DFT results

Formula; Theory; Remark; Hopping diffusion barrier E_hop along the lowest-barrier direction [eV]
Sn/Cu(111) (single adatom); DFT-PBEsol; the same calculation in r2SCAN+rVV10 missed its lab check on barriers; 0.047